{"formula": "beta-cristobalite SiO₂", "sg": "I-42d, No. 122", "experimental value": "SiO2 (low quartz (α-quartz), P3121): formation enthalpy -3.147 eV/atom (298 K)", "xc": "RPA@r2SCAN", "formation energy from the elements [eV atom⁻¹]": -3.04}
{"formula": "Nb8MoW", "sg": "P-1", "xc": "GGA-PBEsol", "atomic volume [Å^3/atom]": 17.0}
{"formula": "K₂NaH₃F₆", "sg": "C2/m, No. 12", "xc": "r2SCAN+D4", "max. Γ phonon freq. (computed cell) [cm^-1]": 1421, "excess enthalpy over a mechanical mixture of R-3m KHF₂ and R-3m NaHF₂ [meV atom⁻¹]": 4.578}
{"formula": "Cs₂SeI₄", "sg": "I4/mmm, No. 139", "case": "+2.4% biaxial strain parallel to (001)", "xc": "DD-RSH-CAM", "calculated minimum direct band gap [eV]": 3.747}
{"formula": "Mg₃Cu₄Al", "sg": "P4/mmm, No. 123", "xc": "GGA-PBEsol", "compression modulus [GPa]": 87}
{"formula": "SiGe", "sg": "P6₃mc, No. 186", "case": "+0.5% biaxial strain parallel to (10-10)", "xc": "r2SCAN meta-GGA", "lowest zone-centre optic mode frequency (negative when imaginary) [cm^-1]": 67.82}
{"formula": "MgNi2AuN", "sg": "P4/mmm", "xc": "PET-OMat-S (machine-learned potential)", "atomic volume [Å^3/atom]": 12.3}
{"formula": "Ti₂Mn₂Ru", "sg": "R-3m, No. 166", "xc": "MACE-MPA-0 (machine-learned potential)", "remark": "doubtful: it relaxed to a cell whose proportions differ from the given one's by over 8%", "formation energy from the elements [eV atom⁻¹]": -0.17}
{"formula": "CuPb₂As₃", "sg": "Cc, No. 9", "case": "under biaxial strain of +3% in the (010) plane, other dimensions fixed", "xc": "GGA-PBEsol", "remark": "without LO-TO splitting", "highest optical phonon frequency at Γ [cm^-1]": 216}
{"formula": "CdZn₃Se₄", "sg": "R3m, No. 160", "case": "+1.2% biaxial strain parallel to (11-20)", "xc": "r2SCAN meta-GGA", "remark": "without LO-TO splitting", "highest optical phonon frequency at Γ [cm^-1]": 231}
{"formula": "CaPdPtGa₂", "sg": "I-4m2, No. 119", "case": "lattice fixed to that of CaPdCuGa₂", "xc": "GGA-PBEsol", "phonon-limited basal-plane resistivity at room temperature [μΩ-cm]": 22.72, "ρc (phonon-limited, 300 K) [μΩ-cm]": 20.84, "λe-ph": 0.479, "electron MFP at room temperature [nm]": 6.392}
{"formula": "zinc-blende CdSe", "sg": "F-43m, No. 216", "case": "under uniaxial strain of +2% in the [110] direction", "xc": "mBEEF", "strain energy Es [meV atom⁻¹]": 1.559, "applied uniaxial stress (σ > 0 for tension) [GPa]": 0.993}
{"formula": "Al2NP", "sg": "P3m1", "case": "+0.8% biaxial strain in the (11-20) plane", "xc": "HSEsol", "calculated minimum direct band gap [eV]": 0.171, "strain energy Es [meV atom⁻¹]": 1.936, "mean in-plane stress (negative in compression) [GPa]": 2.578}
{"formula": "Cs₃TlF₄", "sg": "R3m, No. 160", "case": "under biaxial strain of +2% in the (0001) plane, other dimensions fixed", "xc": "PET-MAD-S 1.6 (machine-learned potential)", "strain energy Es [meV atom⁻¹]": 3.157, "mean in-plane stress (negative in compression) [GPa]": 0.918}
{"formula": "Zn₃Se₂Te", "sg": "P3m1, No. 156", "xc": "PET-OMat-S (machine-learned potential)", "lowest zone-centre optic mode frequency (negative when imaginary) [cm^-1]": 39.61, "isotropic average of the lattice thermal conductivity tensor at room temperature [W/m-K]": 8.962, "basal-plane (⊥ c) lattice thermal conductivity at room temperature [W/m-K]": 9.490, "c-axis lattice thermal conductivity at room temperature [W/m-K]": 7.906, "directionally averaged lattice thermal conductivity at room temperature without isotope scattering [W/m-K]": 9.325}
{"formula": "LiGeSb", "sg": "P63mc", "xc": "r2SCAN meta-GGA", "density [g/cm³]": 4.612, "average nearest-neighbour interatomic distance [Å]": 2.751, "lattice parameter a [Å]": 4.013, "cell length c [Å]": 10.40, "mean Li-site bond distance (CN = 7) [Å]": 3.011}